Computed values

1. 3C-SiC [F-43m], Ni on C's site, charge +2, Ni relaxed off the site, like an interstitial beside a vacancy, no free-carrier scattering, 1e20 defects/cm³: PBEsol (partly with r²SCAN force constants) + T-matrix and Boltzmann transport (remark: the same calculation in r2SCAN missed its lab check on dopants that give free carriers; from a small supercell, whose images affect the defect strongly) ⟨τ_ph-def⁻¹⟩ at 2 THz (mass difference only) 0.23 ns⁻¹, ⟨τ_ph-def⁻¹⟩ at 3 THz (mass difference only) 1.5 ns⁻¹, ⟨τ_ph-def⁻¹⟩ at 4 THz (mass difference only) 6.8 ns⁻¹, ⟨τ_ph-def⁻¹⟩ at 6 THz (mass difference only) 100 ns⁻¹, ⟨τ_ph-def⁻¹⟩ at 8 THz (mass difference only) 95 ns⁻¹, ⟨τ_ph-def⁻¹⟩ at 12 THz (mass difference only) 52 ns⁻¹